First-principles data

At the DFT (PBE) level, WZ InP(10-10) surface (7.3-Å-thick slab) shows a VBM depth below vacuum of 5.2 eV. Measurements on InP (F-43m) find an ionisation energy of 5.7 eV (photoemission threshold).
According to r²SCAN+D4, a sheet of InTeI [P21/c] (2 layers) has an electron affinity χ of 4.1 eV.
At the HSE06@PBE level, In2GaP3(100) surface [I-4m2] (4.0-Å-thick slab) shows a VBM depth below vacuum of 5.8 eV.
At the DFT (PBE) level, HfZrN2(110) surface [P4/mmm] (9.1-Å-thick slab) shows a vacuum work function of 2.2 eV.